Calculated properties

compound, space group, case, method, remark, result, measured
HfNbO4, P-4m2, -4.5% uniaxial strain along [100], DFT (PBEsol), -, lattice constant c 5.071 Å; density 8.946 g/cm³; mean distance to the nearest neighbour 2.037 Å; shortest distance from O to its first shell of neighbours 2.008 Å; longest distance from O to its first shell of neighbours 2.618 Å; mean transverse strain 1.538 %, -
TiS2, I-42d, -, DFT (PBEsol), -, lattice constant a 5.405 Å; lattice constant c 9.958 Å; density 2.557 g/cm³; mean distance to the nearest neighbour 2.259 Å; shortest distance from Ti to its first shell of neighbours 2.259 Å; longest distance from Ti to its first shell of neighbours 2.259 Å, TiS2 (P-3m1): density 3.22 g/cm³ (293 K)
intermetallic KZn₂Al₂, I4/mmm, -, PBE+D3(BJ), -, calculated band gap 0.00 eV, -
NaSb (sodium antimonide), P4/mmm, -, PET-OMat-S (machine-learned potential), without LO-TO splitting, highest zone-center phonon 172 cm-1, -
Ti₂HfCN₂, P3m1, under biaxial strain of -4.5% in the (112̄0) plane, PET-OMAD-S (machine-learned potential), -, "energy relative to the unstrained cell 75.17 meV/atom; mean in-plane stress, positive in tension -28.42 GPa", -
intermetallic Li₃Ho₂GdPb₃, Imm2, -, PBE+U, -, volume 24.2 Å³/atom, -
FeCoPt2, Cmmm, -, DFT (PBE), -, volume 13.8 Å³/atom, -
Zr₅Bi₃P (zirconium bismuth phosphide), P6₃/mcm, constrained to the Zr₅Bi₃As lattice, DFT (PBE), -, density of states within about 0.4 eV of the Fermi level 0.622 states/eV per atom, -